Formula, System, Theory, Remark, Result
β-trisilicon tetranitride, "Si-H pair (Si(N)–Hᵢ), S = 1/2 center of charge -1 and roughly C1 symmetry, on the N site coordinated by 3 Si at 1.74 Å on average", HSE, this charge is never the stable one, N↑ − N↓ summed over all H atoms 0.21 electrons; N↑ − N↓ summed over all N atoms 0.22 electrons; N↑ − N↓ summed over all Si atoms 0.58 electrons
alpha-quartz silicon dioxide, "vacancy-H pair (v(Si)–Hᵢ), defect charge -2, electron spin 1/2, point symmetry ~C1", DD-PBE0 on HSE06 geometries, -, N↑ − N↓ summed over all H atoms 0.00 electrons; N↑ − N↓ summed over all O atoms 1.00 electrons; N↑ − N↓ summed over all Si atoms -0.01 electrons